Calculated properties

According to r²SCAN+rVV10, pseudomorphic Zr/Mo(100) (remark: this method missed its lab check on wetting; the slab's magnetism may be an artefact) has a ΔE per atom for adding monolayer 1 from unstrained bulk metal (< 0 for wetting) of -1.32 eV, a formation energy per atom of monolayer 2 relative to the unstrained bulk metal of 0.10 eV, a formation energy per atom of monolayer 3 relative to the unstrained bulk metal of 0.06 eV, an areal energy cost of depositing the first monolayer from the bulk metal (negative if favorable) of -2.15 J/m2, a binding energy per atom of the first monolayer relative to free atoms (positive = bound) of 7.28 eV and an overlayer-to-subsurface energy difference per atom, E_sub − E_surf, for the first ML capped by one substrate layer of 1.56 eV. According to PBEsol, pseudomorphic Nb on V(100) (remark: the same calculation in r2SCAN+rVV10 missed its lab check on wetting) has a ΔE per atom for adding monolayer 1 from unstrained bulk metal (< 0 for wetting) of -0.10 eV, a formation energy per atom of monolayer 2 relative to the unstrained bulk metal of 0.45 eV, a formation energy per atom of monolayer 3 relative to the unstrained bulk metal of 0.19 eV and an areal energy cost of depositing the first monolayer from the bulk metal (negative if favorable) of -0.18 J/m2. According to rev-vdW-DF2, pseudomorphic V on Ir(111) (remark: the same calculation in r2SCAN+rVV10 missed its lab check on wetting) has a ΔE per atom for adding monolayer 1 from unstrained bulk metal (< 0 for wetting) of -0.22 eV, a formation energy per atom of monolayer 2 relative to the unstrained bulk metal of -0.15 eV, a formation energy per atom of monolayer 3 relative to the unstrained bulk metal of 0.08 eV, an areal energy cost of depositing the first monolayer from the bulk metal (negative if favorable) of -0.54 J/m2 and an overlayer-to-subsurface energy difference per atom, E_sub − E_surf, for the first ML capped by one substrate layer of -1.16 eV. According to r²SCAN+rVV10, pseudomorphic Ta/W(100) (remark: this method missed its lab check on wetting; the slab's magnetism may be an artefact) has a ΔE per atom for adding monolayer 1 from unstrained bulk metal (< 0 for wetting) of -0.78 eV, a formation energy per atom of monolayer 2 relative to the unstrained bulk metal of -0.20 eV, a formation energy per atom of monolayer 3 relative to the unstrained bulk metal of -0.15 eV, an areal energy cost of depositing the first monolayer from the bulk metal (negative if favorable) of -1.26 J/m2, a binding energy per atom of the first monolayer relative to free atoms (positive = bound) of 9.09 eV and an overlayer-to-subsurface energy difference per atom, E_sub − E_surf, for the first ML capped by one substrate layer of 0.59 eV. At the rev-vdW-DF2 level, pseudomorphic Re/Nb(100) (remark: the same calculation in r2SCAN+rVV10 missed its lab check on wetting) shows a ΔE per atom for adding monolayer 1 from unstrained bulk metal (< 0 for wetting) of 0.41 eV, a formation energy per atom of monolayer 2 relative to the unstrained bulk metal of 0.33 eV, a formation energy per atom of monolayer 3 relative to the unstrained bulk metal of 0.18 eV, an areal energy cost of depositing the first monolayer from the bulk metal (negative if favorable) of 0.60 J/m2, a binding energy per atom of the first monolayer relative to free atoms (positive = bound) of 7.68 eV and an overlayer-to-subsurface energy difference per atom, E_sub − E_surf, for the first ML capped by one substrate layer of -0.74 eV. According to r²SCAN+rVV10, pseudomorphic Re/Zr(0001) (remark: this method missed its lab check on wetting; the slab's magnetism may be an artefact) has a ΔE per atom for adding monolayer 1 from unstrained bulk metal (< 0 for wetting) of 1.50 eV, a formation energy per atom of monolayer 2 relative to the unstrained bulk metal of 0.76 eV, a formation energy per atom of monolayer 3 relative to the unstrained bulk metal of 1.00 eV, an areal energy cost of depositing the first monolayer from the bulk metal (negative if favorable) of 2.65 J/m2, a binding energy per atom of the first monolayer relative to free atoms (positive = bound) of 6.46 eV and an overlayer-to-subsurface energy difference per atom, E_sub − E_surf, for the first ML capped by one substrate layer of -1.15 eV. At the rev-vdW-DF2 level, pseudomorphic Fe on Ir(110) (remark: the same calculation in r2SCAN+rVV10 missed its lab check on wetting) shows a ΔE per atom for adding monolayer 1 from unstrained bulk metal (< 0 for wetting) of -0.50 eV, a formation energy per atom of monolayer 2 relative to the unstrained bulk metal of 0.33 eV, a formation energy per atom of monolayer 3 relative to the unstrained bulk metal of -0.02 eV, an areal energy cost of depositing the first monolayer from the bulk metal (negative if favorable) of -0.76 J/m2, a binding energy per atom of the first monolayer relative to free atoms (positive = bound) of 5.53 eV and an overlayer-to-subsurface energy difference per atom, E_sub − E_surf, for the first ML capped by one substrate layer of 0.42 eV. At the PBEsol level, pseudomorphic Pd/Cu(110) (remark: the same calculation in r2SCAN+rVV10 missed its lab check on wetting) shows a ΔE per atom for adding monolayer 1 from unstrained bulk metal (< 0 for wetting) of -0.10 eV, a formation energy per atom of monolayer 2 relative to the unstrained bulk metal of 0.18 eV, a formation energy per atom of monolayer 3 relative to the unstrained bulk metal of 0.16 eV, an areal energy cost of depositing the first monolayer from the bulk metal (negative if favorable) of -0.17 J/m2, a binding energy per atom of the first monolayer relative to free atoms (positive = bound) of 4.54 eV and an overlayer-to-subsurface energy difference per atom, E_sub − E_surf, for the first ML capped by one substrate layer of -0.10 eV. According to PBEsol, pseudomorphic Al/Ir(100) (remark: the same calculation in r2SCAN+rVV10 missed its lab check on wetting) has a ΔE per atom for adding monolayer 1 from unstrained bulk metal (< 0 for wetting) of -1.39 eV, a formation energy per atom of monolayer 2 relative to the unstrained bulk metal of -0.20 eV, a formation energy per atom of monolayer 3 relative to the unstrained bulk metal of -0.01 eV, an areal energy cost of depositing the first monolayer from the bulk metal (negative if favorable) of -3.04 J/m2, a binding energy per atom of the first monolayer relative to free atoms (positive = bound) of 5.20 eV and an overlayer-to-subsurface energy difference per atom, E_sub − E_surf, for the first ML capped by one substrate layer of -0.08 eV. According to RPBE, pseudomorphic Os/Au(111) (remark: the same calculation in r2SCAN+rVV10 missed its lab check on wetting) has a ΔE per atom for adding monolayer 1 from unstrained bulk metal (< 0 for wetting) of 2.40 eV, a formation energy per atom of monolayer 2 relative to the unstrained bulk metal of -0.29 eV, a formation energy per atom of monolayer 3 relative to the unstrained bulk metal of 0.22 eV, an areal energy cost of depositing the first monolayer from the bulk metal (negative if favorable) of 5.04 J/m2, a binding energy per atom of the first monolayer relative to free atoms (positive = bound) of 5.19 eV and an overlayer-to-subsurface energy difference per atom, E_sub − E_surf, for the first ML capped by one substrate layer of -0.61 eV. According to RPBE, pseudomorphic Mo/Nb(110) (remark: the same calculation in r2SCAN+rVV10 missed its lab check on wetting) has a ΔE per atom for adding monolayer 1 from unstrained bulk metal (< 0 for wetting) of 0.25 eV, a formation energy per atom of monolayer 2 relative to the unstrained bulk metal of 0.05 eV, a formation energy per atom of monolayer 3 relative to the unstrained bulk metal of 0.09 eV, an areal energy cost of depositing the first monolayer from the bulk metal (negative if favorable) of 0.50 J/m2, a binding energy per atom of the first monolayer relative to free atoms (positive = bound) of 5.41 eV and an overlayer-to-subsurface energy difference per atom, E_sub − E_surf, for the first ML capped by one substrate layer of -0.30 eV. According to RPBE, pseudomorphic Au on Al(111) (remark: the same calculation in r2SCAN+rVV10 missed its lab check on wetting) has a ΔE per atom for adding monolayer 1 from unstrained bulk metal (< 0 for wetting) of -0.40 eV, a formation energy per atom of monolayer 2 relative to the unstrained bulk metal of -0.02 eV, a formation energy per atom of monolayer 3 relative to the unstrained bulk metal of 0.05 eV, an areal energy cost of depositing the first monolayer from the bulk metal (negative if favorable) of -0.89 J/m2, a binding energy per atom of the first monolayer relative to free atoms (positive = bound) of 2.86 eV and an overlayer-to-subsurface energy difference per atom, E_sub − E_surf, for the first ML capped by one substrate layer of 0.08 eV. According to RPBE, pseudomorphic Os/Pt(100) (remark: the same calculation in r2SCAN+rVV10 missed its lab check on wetting) has a ΔE per atom for adding monolayer 1 from unstrained bulk metal (< 0 for wetting) of 1.28 eV, a formation energy per atom of monolayer 2 relative to the unstrained bulk metal of -0.27 eV, a formation energy per atom of monolayer 3 relative to the unstrained bulk metal of 0.47 eV, an areal energy cost of depositing the first monolayer from the bulk metal (negative if favorable) of 2.58 J/m2, a binding energy per atom of the first monolayer relative to free atoms (positive = bound) of 6.31 eV and an overlayer-to-subsurface energy difference per atom, E_sub − E_surf, for the first ML capped by one substrate layer of -1.14 eV. At the r²SCAN+rVV10 level, a pseudomorphic Al film on the bare W-terminated WC(0001) surface (remark: this method missed its lab check on wetting) shows a ΔE per atom for adding monolayer 1 from unstrained bulk metal (< 0 for wetting) of -0.81 eV, a formation energy per atom of monolayer 2 relative to the unstrained bulk metal of -0.27 eV, a formation energy per atom of monolayer 3 relative to the unstrained bulk metal of -0.01 eV, an areal energy cost of depositing the first monolayer from the bulk metal (negative if favorable) of -1.77 J/m2 and a binding energy per atom of the first monolayer relative to free atoms (positive = bound) of 4.55 eV. At the PBEsol level, pseudomorphic Ir on Re(0001) (remark: the same calculation in r2SCAN+rVV10 missed its lab check on wetting) shows a ΔE per atom for adding monolayer 1 from unstrained bulk metal (< 0 for wetting) of -0.59 eV, a formation energy per atom of monolayer 2 relative to the unstrained bulk metal of 0.25 eV, a formation energy per atom of monolayer 3 relative to the unstrained bulk metal of -0.02 eV, an areal energy cost of depositing the first monolayer from the bulk metal (negative if favorable) of -1.45 J/m2, a binding energy per atom of the first monolayer relative to free atoms (positive = bound) of 8.97 eV and an overlayer-to-subsurface energy difference per atom, E_sub − E_surf, for the first ML capped by one substrate layer of 0.38 eV. According to RPBE, pseudomorphic Co/Pt(111) (remark: the same calculation in r2SCAN+rVV10 missed its lab check on wetting) has a ΔE per atom for adding monolayer 1 from unstrained bulk metal (< 0 for wetting) of 0.37 eV, a formation energy per atom of monolayer 2 relative to the unstrained bulk metal of 0.06 eV, a formation energy per atom of monolayer 3 relative to the unstrained bulk metal of 0.28 eV, an areal energy cost of depositing the first monolayer from the bulk metal (negative if favorable) of 0.86 J/m2, a binding energy per atom of the first monolayer relative to free atoms (positive = bound) of 3.98 eV and an overlayer-to-subsurface energy difference per atom, E_sub − E_surf, for the first ML capped by one substrate layer of -0.73 eV.